First-principles data

DFT (r2SCAN) run on monoclinic O6Re2Sb in C2/c, Mössbauer hyperfine parameters of 121Sb finished: Sb Mössbauer isomer shift with respect to InSb = -5.12 mm/s, nuclear quadrupole coupling constant of antimony = 13.84 mm/s, principal component of the electric field gradient at the antimony site = -31.6 ×10²¹ V/m², EFG asymmetry parameter η at the Sb site = 0.25
r2SCAN+rVV10 run on tetragonal Na2S4SbTl in P-42_1c, Mössbauer hyperfine parameters of 121Sb finished: Sb Mössbauer isomer shift with respect to InSb = 2.67 mm/s, nuclear quadrupole coupling constant of antimony = -0.48 mm/s, principal component of the electric field gradient at the antimony site = 1.10 ×10²¹ V/m², EFG asymmetry parameter η at the Sb site = 0.00
DFT (r2SCAN) run on orthorhombic Li8Sb2Se in Immm, Mössbauer hyperfine parameters of 121Sb finished: Sb Mössbauer isomer shift with respect to InSb = 2.06 mm/s, nuclear quadrupole coupling constant of antimony = 2.15 mm/s, principal component of the electric field gradient at the antimony site = -4.91 ×10²¹ V/m², EFG asymmetry parameter η at the Sb site = 0.21
r2SCAN+rVV10 run on hexagonal K2NaSb in P6_3/mmc, Mössbauer hyperfine parameters of 121Sb finished: Sb Mössbauer isomer shift with respect to InSb = 1.15 mm/s, nuclear quadrupole coupling constant of antimony = -0.31 mm/s, principal component of the electric field gradient at the antimony site = 0.70 ×10²¹ V/m², EFG asymmetry parameter η at the Sb site = 0.00
DFT (r2SCAN) run on hexagonal BSb2Zr6 in P-62m, Mössbauer hyperfine parameters of 121Sb finished: Sb Mössbauer isomer shift with respect to InSb = 2.22 mm/s, nuclear quadrupole coupling constant of antimony = -0.24 mm/s, principal component of the electric field gradient at the antimony site = 0.55 ×10²¹ V/m², EFG asymmetry parameter η at the Sb site = 0.00
DFT (r2SCAN) run on Na3Cd2SbS6 in C2/m, 121Sb Mössbauer spectrum finished: Sb Mössbauer isomer shift with respect to InSb = 2.85 mm/s, nuclear quadrupole coupling constant of antimony = 0.75 mm/s, principal component of the electric field gradient at the antimony site = -1.70 ×10²¹ V/m², EFG asymmetry parameter η at the Sb site = 0.61
r2SCAN+rVV10 run on hexagonal ordered Rb2KSb0.5As0.5 in P-6m2, Mössbauer hyperfine parameters of 121Sb finished: Sb Mössbauer isomer shift with respect to InSb = 0.98 mm/s, nuclear quadrupole coupling constant of antimony = -2.19 mm/s, principal component of the electric field gradient at the antimony site = 4.99 ×10²¹ V/m², EFG asymmetry parameter η at the Sb site = 0.00
r2SCAN+rVV10 run on trigonal Cl6RbSbSr in P312, Mössbauer hyperfine parameters of 121Sb finished: Sb Mössbauer isomer shift with respect to InSb = -10.84 mm/s, nuclear quadrupole coupling constant of antimony = -0.11 mm/s, principal component of the electric field gradient at the antimony site = 0.24 ×10²¹ V/m², EFG asymmetry parameter η at the Sb site = 0.00
DFT (r2SCAN) run on orthorhombic O4SbV in Pnna, Mössbauer hyperfine parameters of 121Sb finished: Sb Mössbauer isomer shift with respect to InSb = -5.25 mm/s, nuclear quadrupole coupling constant of antimony = 14.15 mm/s, principal component of the electric field gradient at the antimony site = -32.3 ×10²¹ V/m², EFG asymmetry parameter η at the Sb site = 0.30
DFT (r2SCAN) run on tetragonal BaGa4O12Sb2 in I4/m, Mössbauer hyperfine parameters of 121Sb finished: Sb Mössbauer isomer shift with respect to InSb = 8.03 mm/s, nuclear quadrupole coupling constant of antimony = -2.14 mm/s, principal component of the electric field gradient at the antimony site = 4.87 ×10²¹ V/m², EFG asymmetry parameter η at the Sb site = 0.12
DFT (r2SCAN) run on monoclinic FeSSb in P2_1/c, Mössbauer hyperfine parameters of 121Sb finished: Sb Mössbauer isomer shift with respect to InSb = -0.81 mm/s, nuclear quadrupole coupling constant of antimony = -15.08 mm/s, principal component of the electric field gradient at the antimony site = 34.4 ×10²¹ V/m², EFG asymmetry parameter η at the Sb site = 0.20
DFT (r2SCAN) run on cubic Cu3Sb4Sm3 in I-43d, Mössbauer hyperfine parameters of 121Sb finished: Sb Mössbauer isomer shift with respect to InSb = 1.14 mm/s, nuclear quadrupole coupling constant of antimony = 7.59 mm/s, principal component of the electric field gradient at the antimony site = -17.3 ×10²¹ V/m², EFG asymmetry parameter η at the Sb site = 0.00
DFT (r2SCAN) run on orthorhombic Rh5Sb in Cmmm, Mössbauer hyperfine parameters of 121Sb finished: Sb Mössbauer isomer shift with respect to InSb = 3.07 mm/s, nuclear quadrupole coupling constant of antimony = -1.11 mm/s, principal component of the electric field gradient at the antimony site = 2.53 ×10²¹ V/m², EFG asymmetry parameter η at the Sb site = 0.49
r2SCAN+rVV10 run on Ba7AuSb2O2 in I4/mmm, 121Sb Mössbauer spectrum finished: Sb Mössbauer isomer shift with respect to InSb = 1.22 mm/s, nuclear quadrupole coupling constant of antimony = 2.49 mm/s, principal component of the electric field gradient at the antimony site = -5.69 ×10²¹ V/m², EFG asymmetry parameter η at the Sb site = 0.09
DFT (r2SCAN) run on rhombohedral O12SbSc6 in R-3, Mössbauer hyperfine parameters of 121Sb finished: Sb Mössbauer isomer shift with respect to InSb = 8.35 mm/s, nuclear quadrupole coupling constant of antimony = -2.57 mm/s, principal component of the electric field gradient at the antimony site = 5.86 ×10²¹ V/m², EFG asymmetry parameter η at the Sb site = 0.00
DFT (r2SCAN) run on Ti5CrSb2 in I4/mcm, 121Sb Mössbauer spectrum finished: Sb Mössbauer isomer shift with respect to InSb = 2.07 mm/s, nuclear quadrupole coupling constant of antimony = 5.66 mm/s, principal component of the electric field gradient at the antimony site = 12.9 ×10²¹ V/m², EFG asymmetry parameter η at the Sb site = 0.99
DFT (r2SCAN) run on Pt7Sb in Fm-3m, 121Sb Mössbauer spectrum finished: Sb Mössbauer isomer shift with respect to InSb = 0.01 mm/s, nuclear quadrupole coupling constant of antimony = 0.00 mm/s
r2SCAN+rVV10 run on triclinic Ag2Br8KSb in P-1, Mössbauer hyperfine parameters of 121Sb finished: Sb Mössbauer isomer shift with respect to InSb = -4.09 mm/s, nuclear quadrupole coupling constant of antimony = 1.37 mm/s, principal component of the electric field gradient at the antimony site = -3.14 ×10²¹ V/m², EFG asymmetry parameter η at the Sb site = 0.43
DFT (r2SCAN) run on WRh6Sb in P4/mmm, 121Sb Mössbauer spectrum finished: Sb Mössbauer isomer shift with respect to InSb = 1.96 mm/s, nuclear quadrupole coupling constant of antimony = -2.75 mm/s, principal component of the electric field gradient at the antimony site = 6.26 ×10²¹ V/m², EFG asymmetry parameter η at the Sb site = 0.00
DFT (r2SCAN) run on trigonal GdO6PtSb in P312, Mössbauer hyperfine parameters of 121Sb finished: Sb Mössbauer isomer shift with respect to InSb = 6.95 mm/s, nuclear quadrupole coupling constant of antimony = -2.71 mm/s, principal component of the electric field gradient at the antimony site = 6.18 ×10²¹ V/m², EFG asymmetry parameter η at the Sb site = 0.00
DFT (r2SCAN) run on Co22B6Sb in Fm-3m, 121Sb Mössbauer spectrum finished: Sb Mössbauer isomer shift with respect to InSb = 3.87 mm/s, nuclear quadrupole coupling constant of antimony = 0.00 mm/s
DFT (r2SCAN) run on tetragonal O6SbSnV in P4_2nm, Mössbauer hyperfine parameters of 121Sb finished: Sb Mössbauer isomer shift with respect to InSb = 7.85 mm/s, nuclear quadrupole coupling constant of antimony = -1.98 mm/s, principal component of the electric field gradient at the antimony site = 4.52 ×10²¹ V/m², EFG asymmetry parameter η at the Sb site = 0.60
r2SCAN+rVV10 run on monoclinic ordered Sr3Sb0.5P1.5 in P2_1/m, Mössbauer hyperfine parameters of 121Sb finished: Sb Mössbauer isomer shift with respect to InSb = 1.48 mm/s, nuclear quadrupole coupling constant of antimony = 1.94 mm/s, principal component of the electric field gradient at the antimony site = -4.43 ×10²¹ V/m², EFG asymmetry parameter η at the Sb site = 0.81
DFT (r2SCAN) run on hexagonal AsN2SbTi4 in P-6m2, Mössbauer hyperfine parameters of 121Sb finished: Sb Mössbauer isomer shift with respect to InSb = 0.26 mm/s, nuclear quadrupole coupling constant of antimony = 8.99 mm/s, principal component of the electric field gradient at the antimony site = -20.5 ×10²¹ V/m², EFG asymmetry parameter η at the Sb site = 0.00